Computed values

| compound | space group | system | functional | remark | surface energy σ [J m⁻²] |
|---|---|---|---|---|---|
| MgCu<sub>4</sub>P<sub>2</sub> | P4<sub>2</sub>/mnm | (001)-oriented surface, film thickness 3.7 Å | HSE | doubtful: it includes the strain energy of another functional's geometry | 0.74 |
| TiPtAu | I4mm | (110)-oriented surface, film thickness 7.1 Å | HSE | doubtful: it includes the strain energy of another functional's geometry | 1.61 |
| VRh2Ga | I4/mmm | (100) surface, 7.8 Å film | HISS | doubtful: it includes the strain energy of another functional's geometry | 2.12 |
| ordered InP<sub>0.2</sub>As<sub>0.6</sub>Sb<sub>0.2</sub> | Imm2 | (100)-oriented surface, film thickness 8.7 Å | HSE | doubtful: it includes the strain energy of another functional's geometry | 0.50 |
| ordered PbSn<sub>2</sub>S<sub>1.5</sub>Se<sub>1.5</sub> | P2/m | (110)-oriented surface, film thickness 7.2 Å | PET-OMat-S (machine-learned potential) | - | 0.24 |
| TiPdAu | I4mm | (100) surface, 8.3 Å film | LDA | doubtful: it includes the strain energy of another functional's geometry | 2.70 |
| Sc<sub>4</sub>Ru<sub>3</sub>Co | I4/mmm | (100)-oriented surface, film thickness 6.7 Å | HSE | doubtful: it includes the strain energy of another functional's geometry | 1.73 |
| D019 MoCo<sub>3</sub> | P6<sub>3</sub>/mmc | (0001)-oriented surface, film thickness 8.1 Å | EAM (force field) | - | 1.77 |
| MgHf2Ni4Al | P-3m1 | (10-10) surface, 3.6 Å film | HSE | doubtful: it includes the strain energy of another functional's geometry | 2.47 |
| chalcopyrite CdSiP<sub>2</sub> | - | (110)-oriented surface, film thickness 18.0 Å | HSE | - | 0.78 |
| TiRh<sub>2</sub>Al | I4/mmm | (100)-oriented surface, film thickness 6.2 Å | PET-MAD-S 1.6 (machine-learned potential) | - | 2.12 |
| U<sub>2</sub>SbN<sub>2</sub> | I4/mmm | (100)-oriented surface, film thickness 3.8 Å | r²SCAN | doubtful: it includes the strain energy of another functional's geometry | 1.42 |
| NiWP<sub>2</sub> | P6<sub>3</sub>/mmc | (10-10)-oriented surface, film thickness 8.6 Å | r²SCAN | - | 1.90 |
| AuAl | I4/mcm | (100) surface, 13.1 Å film | HSE | doubtful: it includes the strain energy of another functional's geometry | 0.65 |
| Sc3NiGa3Ge2 | P-62m | (10-10) surface, 11.4 Å film | GGA-PBEsol | - | 1.15 |
| Ti<sub>6</sub>N<sub>2</sub>O | P-31m | (10-10)-oriented surface, film thickness 17.8 Å | r2SCAN+D3(BJ)-ATM | - | 3.09 |